Computed values

At the DFT-PBEsol level, a neutral Si vacancy (site 1 of 5) in Ti8Si7Ge (space group C2/m) (32-atom cell, from the pure elements) shows a formation energy of 2.25 eV.